First-principles data

formula  space group  case  functional  result
anosovite-type N5Ta3  -  interstitial C (C_i)  r2SCAN, against HSE06's band edges  defect's donor level, below the conduction-band bottom 0.01 eV; defect's deepest level, from the nearer band edge 0.62 eV
Ba3ScBi3  Cmce  Fe on Sc's site  r2SCAN+rVV10, against HSE06's band edges  defect's donor level, below the conduction-band bottom 1.20 eV; defect's acceptor level, above the valence-band top 0.53 eV; defect's deepest level, from the nearer band edge 0.53 eV; peak of the defect's emission 0.48 eV; defect's classical barrier to capture 0.24 eV
MgZnSe2  Pmn21  As on Se's site  r2SCAN+rVV10, against HSE06's band edges  defect's donor level, below the conduction-band bottom 2.53 eV; defect's acceptor level, above the valence-band top 1.02 eV; defect's deepest level, from the nearer band edge 1.02 eV
NiSi64  R-3m, no. 166  interstitial Cl (Cl_i)  r2SCAN, against HSE06's band edges  defect's donor level, below the conduction-band bottom 0.38 eV; defect's deepest level, from the nearer band edge 0.38 eV
Ca2GeO4  Pnma  interstitial P  r2SCAN, against HSE06's band edges  defect's donor level, below the conduction-band bottom 2.36 eV; defect's acceptor level, above the valence-band top 3.87 eV; defect's deepest level, from the nearer band edge 2.63 eV
β-Bi2O11Ti4  -  vanadium substituting for Bi  r2SCAN, against HSE06's band edges  defect's donor level, below the conduction-band bottom 1.39 eV; defect's acceptor level, above the valence-band top 2.69 eV; defect's deepest level, from the nearer band edge 1.46 eV
BeCN2  I-4m2, no. 119  interstitial K (K_i)  r2SCAN, against HSE06's band edges  defect's donor level, below the conduction-band bottom 2.10 eV; defect's deepest level, from the nearer band edge 2.10 eV; defect's acceptor level, above the valence-band top 2.90 eV
zinc blende OZn  -  P substituting for O (P_O)  r2SCAN, against HSE06's band edges  defect's donor level, below the conduction-band bottom 1.16 eV; defect's acceptor level, above the valence-band top 1.99 eV; defect's deepest level, from the nearer band edge 1.16 eV